First-principles data

* amorphous InGaZnO4 cooled from the melt at 3 K/ps, O atom (bonded to 2 In and 1 Zn; 2.95 Å from the defect) at an O vacancy holding two H (charge 0; as two H on metals; the missing O was bonded to 1 In, 1 Ga and 2 Zn; nearest metals Ga at 1.9 Å, Zn at 2.2 Å, In at 2.4 Å, Zn at 2.5 Å and Ga at 3.5 Å): r²SCAN (remark: such values missed their lab check; a learned potential made the glass) quadrupole coupling C_Q of ¹⁷O 5.62 MHz, field-gradient asymmetry η 0.51
* amorphous In-Ga-Zn oxide (In:Ga:Zn = 10:1:1), O atom (bonded to 3 In and 1 Ga at 1.92 to 2.43 Å), defect-free, quenched sample 2: LAK on r2SCAN geometries (remark: such values missed their lab check; a learned potential made the glass) quadrupole coupling C_Q of ¹⁷O 2.15 MHz
* amorphous In-Zn mixed oxide with a molar In-to-Zn ratio of 2:1, O atom (bonded to 3 In; 1.54 Å from the defect) at interstitial H (charge +1; as a hydroxyl; nearest metals Zn at 2.3 Å, In at 2.6 Å, In at 2.7 Å, In at 2.8 Å and In at 2.8 Å): r²SCAN (remark: such values missed their lab check; a learned potential made the glass; the sign means little, as η is near 1) quadrupole coupling C_Q of ¹⁷O -2.85 MHz, field-gradient asymmetry η 0.97
* amorphous InGaZnO_x (In/Ga/Zn molar ratio 5/1/3), O atom (bonded to 3 In; 3.38 Å from the defect) at an O vacancy holding one H (charge -1; as H on metal; the missing O was bonded to 1 Ga and 2 Zn; nearest metals In at 1.6 Å, In at 1.8 Å, Zn at 1.9 Å, Zn at 3.5 Å and In at 3.6 Å): HSE06 on r2SCAN geometries (remark: such values missed their lab check; a learned potential made the glass; it may ionize in a larger cell; metals trap two of the electrons, and in HSE06 such forms are almost never as stable as charge +1) quadrupole coupling C_Q of ¹⁷O 4.35 MHz